Calculated properties

With PBEsol, we obtain for Ca2Co2BSi [Immm, no. 71] (-2% biaxial strain in the (100) plane) (remark: doubtful) an energy relative to the unstrained cell of 6.107 meV/atom.